First-principles data

Task: estimate the DFT (PBEsol) result for a neutral Li-on-S antisite (site 1 of 2) in LiGaS2 (Pna21) (32-atom cell).
Answer: M<sub>tot</sub> per cell 1 μB and largest atomic spin magnetic moment 0.142 μB

Task: estimate the HSE03 result for the (11-20) facet of C<sub>2</sub>Si (P3m1) (film 8.8 angstroms in thickness).
Answer: ionization potential 5.1 eV

Q: What does PBE+D3 give for the (11-20) facet of hR6-CaSi<sub>2</sub> (film 3.9 angstroms in thickness) (remark: doubtful: it includes the strain energy of another functional's geometry)?
A: The γ<sub>surf</sub> is 1.0 J/m².

Task: estimate the rVV10 result for an isolated sheet of HfZrS<sub>3</sub>Te (Cm) (2L) (remark: doubtful).
Answer: WF 5.1 eV

Q: What does DFT-LDA give for the (100) facet of In<sub>3</sub>PAsSb (Imm2) (film 8.6 angstroms in thickness)?
A: The γ<sub>surf</sub> is 0.6 J/m².

Q: What does r²SCAN+rVV10 give for S substituting for N (site 6 of 8) in GeSi5N8 (Pm) (1 in 24) (remark: doubtful)?
A: The energy of substitution is 5.4 eV.

Task: estimate the PBE0@PBE result for the (110) facet of B3 ZnO (film 9.7 angstroms in thickness).
Answer: conduction band minimum below the vacuum level 4.3 eV
Measurements on ZnO (P63mc) find an electron affinity of 4.3 eV (quoted as conduction band energy).

Task: estimate the DFT-LDA result for the (100) surface of MoP2 (C2/m) (11.2 Å film).
Answer: electronic DOS in a window of about ±0.2 eV centered on the Fermi energy 0.384 states/eV per atom